[DD-RSH-CAM] cubic ordered Ga0.875Al0.125As (space group F-43m), Ru interstitial (Ru_i), atomically ordered alloy (remark: a lower state may be missing; this method missed its lab check): lower limit of the stable charge states = 0.00 e
[HSE06 hybrid DFT] Pb_W in free-standing monolayer 2H-WSe2 (remark: such sites, shapes and spins missed their lab check): Bader charge of Pb for the defect in charge state -1 = 0.98 e, net spin polarization N_↑ − N_↓ in the -2 charge state = 0.0 Bohr magnetons, nearest-neighbour Pb–Se distance in charge state -2 = 2.73 Å, Bader charge of Pb for the defect in charge state -2 = 1.00 e
[r2SCAN meta-GGA] wurtzite ZnO (space group P63mc), Tc on Zn's site, net spin 2 μB at charge +3 and 1 μB at charge +2 (remark: the spin is unsure; such values missed their lab check): energy released on relaxing charge state +3 from the equilibrium geometry of charge state +2 to its own = 0.71 eV, HR factor, q = +3, starting at the q = +2 geometry = 19, energy of the effective phonon mode at charge +3, 1D configuration coordinate for the +3/+2 transition = 32 meV, energy of the effective phonon mode at charge +2, 1D configuration coordinate for the +3/+2 transition = 32 meV
[HSE06 on r2SCAN geometries] amorphous In2O3, In atom (bonded to 5 O; 3.20 Å from the defect) at an O vacancy (charge +2; the missing O was bonded to 3 In; nearest metals In at 2.2 Å, In at 2.3 Å, In at 2.4 Å, In at 3.1 Å and In at 3.2 Å) (remark: such values missed their lab check, which had only other elements; a learned potential made the glass): C_Q (e²qQ/h) of ¹¹⁵In = -307 MHz
[r2SCAN+rVV10//rev-vdW-DF2] atomic O adsorbed on Ru(10-15) precovered with 0.6 cymene per nm², 1.69 nm² cell, cymene: p-cymene (remark: the same calculation in rev-vdW-DF2 missed its lab check on clean surfaces; the search may have missed a lower arrangement of the layer): formation energy referenced to gas-phase H2O and H2 = -0.81 eV
[optB88-vdW//rev-vdW-DF2] reaction Ir(MeCp)(cod)* → Ir(cod)* + (MeCp)* on Ir(111) precovered with 5.6 NH per nm², 1.61 nm² cell, cod: 1,5-cyclooctadiene (remark: the same calculation in rev-vdW-DF2 missed its lab check on clean surfaces' barriers; the layer has a lower arrangement that the search missed; the search may have missed a lower arrangement of the layer; DFT didn't follow the whole path): energy barrier for the surface reaction from the adsorbed initial state = 1.88 eV, transition-state energy referenced to the vapor-phase reactant = 0.58 eV
[r2SCAN on HSE06 geometries] germanium-I, complex formed by a substitutional S atom and a substitutional Ga atom (S_Ge–Ga_Ge), at the measured lattice, charge 0, spin 1/2, about C3v symmetry, nucleus: Ge with 4 Ge at 2.45 Å, 7.94 Å from the atom with the most spin, mean of 6 alike (remark: the cell is far too small for this state; sensitive to the k-mesh): spin density integrated over the atom's Voronoi cell = 0.009 electrons
[harmonic transition-state theory on optB88-vdW//rev-vdW-DF2] reaction MoO(acac)2(OH)* → MoO(acac)2* + OH* on Mo(111), acac: acetylacetonate (remark: the same calculation in rev-vdW-DF2 missed its lab check on barriers; close to its periodic image, so may depend on the cell's size): log10 of the rate constant of the forward reaction in s⁻¹ at 200 °C = 10.1, log10 of the rate constant of the forward reaction in s⁻¹ at 300 °C = 10.7, log10 of the rate constant of the forward reaction in s⁻¹ at 400 °C = 11.2, log10(k_rev/s⁻¹) at 300 °C, per site at unit coverages = 11.0
[PBEsol on r2SCAN geometries] Ti2N (space group P42/mnm), Ga migration by the vacancy mechanism, on Ti's site, paired with a vacancy of Ti (remark: the same calculation in r2SCAN missed its lab check): activation energy of diffusion at a fixed vacancy concentration = 1.89 eV
[rev-vdW-DF2] (101) surface of α-cristobalite SiO2 with 4.9 Q³ silanols/nm², band of the bend of OH bonded to Si (mixed with the Si-O stretch of OH bonded to Si; the higher in wavenumber of 2 such; one mode per cell) at the reacting site after the step Hf-O-H* + SiCl4 → Hf-O-SiCl3* + HCl (earlier: HfCl4 binds at O-H and loses Cl as HCl, then H2O replaces the grafted group's Cl with OH, releasing HCl (three times)), in-plane cell area of 1.6 nm² (remark: not checked against measurements; the product may have lower forms): IR intensity per cell with the field normal to the surface = 4.2 km/mol
[r2SCAN+rVV10] a-HfOF2, reaction Hf* + F* + HI(g) → HfI* + HF(g) at a top Hf atom (originally bonded to 6 F), surface area of 1.39 nm² per cell (remark: not checked against measurements; one site of one small amorphous model): reaction energy of the ligand's uptake = 0.43 eV
[r2SCAN+rVV10//rev-vdW-DF2] reaction TiCpCl3* + SiCl3* → TiCpCl2* + SiCl4* on Si/Ti-terminated Ti5Si3(0001) (remark: the same calculation in rev-vdW-DF2 missed its lab check; run without spin, with rev-vdW-DF2's change with spin added; the program warned about an electronic state; close to its periodic image, so may depend on the cell's size; only an estimate, as no saddle converged): ΔE‡ from the separately adsorbed reactants = 2.10 eV
[ωB97M-V//r2SCAN+rVV10] SiMe3Cl adsorbed on AlN(10-10), with one NH2 on each top Al and one H on each top N, coverage 1.08 per nm², intact (remark: not checked against measurements): adsorption energy (negative if bound) = -0.46 eV
[optB88-vdW//rev-vdW-DF2] SiHCl3(ads) → SiHCl2(ads) + Cl(ads) on Si-terminated RhSi(011), MnP structure with axes b < a < c, at an Rh precoverage of 20.2 nm⁻², in-plane cell area 1.58 nm² (remark: not checked against measurements; an adsorbed state may be short-lived; it may split as it lands): reaction energy with each species adsorbed separately = -2.51 eV
[rev-vdW-DF2] InGaZnO4 (amorphous, surface OH: 6.9 nm⁻²), band of the bend of OH bonded to Ga and In (the lower in wavenumber of 2 such; one mode per cell) at the reacting site before the step O-ZrCl3* + H2O → O-ZrCl2(OH)* + HCl (earlier: ZrCl4 binds at O-H and loses Cl as HCl), in-plane cell area of 1.2 nm² (remark: such values missed their lab check in r2SCAN+rVV10; one small patch, and a learned potential made the glass; other bonds also changed, which the equation doesn't show; less sure, as it couples to atoms that were held): wave number (harmonic) = 790 cm-1
[DD-PBE0 on HSE06 geometries] wurtzite gallium nitride (space group P63mc), complex formed by a Ca-on-Ga substitution and a Be-on-Ga substitution (Ca_Ga–Be_Ga), charge -1, spin 1/2, about C1 symmetry, nucleus: Ga with 4 N at 1.94 to 1.96 Å, 3.25 Å from the atom with the most spin (remark: the isotropic part lacks core polarization): gallium-69 contact hyperfine constant = -13.1 MHz, anisotropic part (A∥ − a_iso)/2 of the ⁶⁹Ga hyperfine interaction = 0.68 MHz